Calculations on MnS (P6_3/mmc, #194) with CHGNet 0.3.0 (machine-learned potential) (remark: not the ground state; doubtful: it relaxed to a cell whose proportions differ from the given one's by over 8%) yield a Hill shear modulus of 33.83 GPa, an isotropic Young's modulus in the Voigt–Reuss–Hill (VRH) scheme of 94.45 GPa, a C11 of 196.3 GPa, a C12 of 125.3 GPa, a C13 of 129.5 GPa and a C33 of 201.6 GPa.
With PET-OMAD-S+D3(BJ) (machine-learned potential), we obtain for GaAl5P4Sb2 (Cm, #8) a Hill shear modulus of 34.02 GPa, an isotropic Young's modulus in the Voigt–Reuss–Hill (VRH) scheme of 88.33 GPa, a Poisson's ratio (Hill) of 0.298, an estimated Vickers hardness (empirical correlation) of 5.137 GPa, an aggregate compressional wave velocity VP of 5.767 km/s and a shear sound speed (polycrystalline) of 3.093 km/s.
Calculations on Ti2MoN3 (Immm, #71) with PET-OMat-S (machine-learned potential) yield a Hill shear modulus of 110.4 GPa, an isotropic Young's modulus in the Voigt–Reuss–Hill (VRH) scheme of 292.4 GPa, a Poisson's ratio (Hill) of 0.324, an aggregate compressional wave velocity VP of 8.008 km/s, a shear sound speed (polycrystalline) of 4.082 km/s and a ΘD (elastic) of 637.2 K.
Calculations on ordered Sr0.5Ca0.5B2C2 (P4/mcc, #124) with PET-OMAD-S (machine-learned potential) yield a Hill shear modulus of 92.43 GPa, an isotropic Young's modulus in the Voigt–Reuss–Hill (VRH) scheme of 225.9 GPa, a maximum phonon frequency at Γ (simulation cell) of 1286 cm-1, an E − E(I422 ordering) of -1.597 meV atom⁻¹, a Poisson's ratio (Hill) of 0.222 and an aggregate compressional wave velocity VP of 8.849 km/s.
Calculations on CAsF5N2OSe2 (P2_1/c, #14) with rVV10 yield a Hill shear modulus of 7.00 GPa, an isotropic Young's modulus in the Voigt–Reuss–Hill (VRH) scheme of 18.64 GPa and a Poisson's ratio (Hill) of 0.331.
Calculations on Zr7Te (Fm-3m, #225) with MACE-MPA-0 (machine-learned potential) yield a Hill shear modulus of 28.13 GPa, an isotropic Young's modulus in the Voigt–Reuss–Hill (VRH) scheme of 77.71 GPa, a C11 of 120.4 GPa, a C12 of 103.5 GPa, a C44 of 59.24 GPa and a Poisson's ratio (Hill) of 0.381.
Calculations on Pt2ZnSi (P2_1/m, #11) with MACE-MPA-0 (machine-learned potential) yield a Hill shear modulus of 43.92 GPa, an isotropic Young's modulus in the Voigt–Reuss–Hill (VRH) scheme of 116.6 GPa, a Poisson's ratio (Hill) of 0.327, an aggregate compressional wave velocity VP of 3.679 km/s, a shear sound speed (polycrystalline) of 1.866 km/s and a ΘD (elastic) of 247.5 K.
Calculations on PtAg3 (I4/mmm, #139) with EAM (force field) yield a Hill shear modulus of 45.15 GPa, an isotropic Young's modulus in the Voigt–Reuss–Hill (VRH) scheme of 122.8 GPa, a C11 of 180.7 GPa, a C12 of 125.6 GPa, a C13 of 130.5 GPa and a C33 of 183.1 GPa.